Calculated properties

Y₃Al₅O₁₂ garnet, boron incorporated on the yttrium sublattice; DD-RSH-CAM; highest stable charge: 4 e